Calculated properties

With r²SCAN, we obtain for Al1 As2 Ga3 Sb2 (Amm2) a directionally averaged hole effective mass (harmonic mean) of 0.094 mₑ, a highest Γ-point phonon frequency of the simulation cell of 345.7 cm^-1 and an enthalpy of mixing ΔH_mix from the Amm2 end members Ga3AlSb4 and Ga3AlAs4 of 36.56 meV/atom.
Calculations on calcium metagermanate (Cmcm) with GGA-PBEsol yield a min. optical phonon freq. at Γ (imag. as negative) of 127.9 cm^-1, a direction-averaged lattice contribution to the thermal conductivity at 300 K of 15.37 W/(m·K) and an isotopically pure lattice thermal conductivity κ_pure at 300 K, averaged over x, y and z of 15.70 W/(m·K).
Calculations on Au4 Mg2 S7 Se1 (P1) with optPBE-vdW (remark: doubtful: it includes the strain energy of another functional's geometry) yield a formation enthalpy of -0.49 eV per atom.
With PET-OMat-S (machine-learned potential), we obtain for Al1 Ge1 Ni5 (P4/mmm) a G_VRH of 48.67 GPa, a polycrystalline Young's modulus (Hill) of 131.9 GPa, a single-crystal elastic constant C11 of 209.5 GPa, a single-crystal elastic constant C12 of 104.7 GPa, a single-crystal elastic constant C13 of 143.5 GPa and a single-crystal elastic constant C33 of 162.3 GPa.
Calculations on L12 TaRh3 (Pm-3m) (+4.5% shear strain between [110] and [001]) with r²SCAN (remark: without LO-TO splitting) yield a highest phonon wavenumber at q = 0 (without LO–TO splitting) of 252 cm^-1.
With r²SCAN+D3(BJ), we obtain for Ag1 O4 Sc1 Sn1 (I-4) a formation enthalpy of -1.89 eV per atom.
Calculations on Al1 B1 N2 (Pc) (+0.5% uniaxial strain parallel to [001]) with GW (G₀W₀@HSE06) yield a calculated minimum direct band gap of 5.017 eV.
With WC, we obtain for Cs2AuCl (R-3m) a CBM effective mass of 0.46 mₑ.
With GGA-PBEsol, we obtain for Tl2PbI2Cl2 (Cm) a direction-averaged optical dielectric constant of 5.058 and an orientationally averaged refractive index in the long-wavelength limit of 2.249.
With DD-RSH-CAM, we obtain for Al1 B2 Ba1 Ga1 O7 (R3) (+2.4% [11-20] uniaxial strain, lateral dimensions fixed) a calculated minimum direct band gap of 8.843 eV.
Calculations on Al1 Ca1 Ga1 Te4 (P4/nbm) with PET-OMat-S+D3(BJ) (machine-learned potential) yield a volume of 30.1 Å^3/atom.
With r²SCAN, we obtain for Au2 Se3 Ti1 (Imm2) a formation enthalpy of -0.47 eV per atom.
With r²SCAN, we obtain for Cs2BaCd2Se4 (C2/m) (remark: without LO-TO splitting) a highest phonon wavenumber at q = 0 (without LO–TO splitting) of 194 cm^-1.
Calculations on L12 Ni3Ge (Pm-3m) (+1.6% [111] uniaxial strain, lateral dimensions fixed) with r²SCAN-L yield an electronic density of states near the Fermi level (within about 0.2 eV) of 0.630 states/eV per atom, an avg. Fermi velocity vF of 1.414 10⁵ m/s, a strain energy per atom of 2.825 meV/atom and an axial stress under uniaxial loading (tensile positive) of 5.156 GPa.
With HSE, we obtain for ScTiW (Imma) (remark: doubtful: it includes the strain energy of another functional's geometry) a formation enthalpy of 0.22 eV per atom.
Calculations on rubidium niobate (P4mm) (constrained to the KNbO3 lattice) with HSE yield a calculated VBM–CBM gap of 2.89 eV.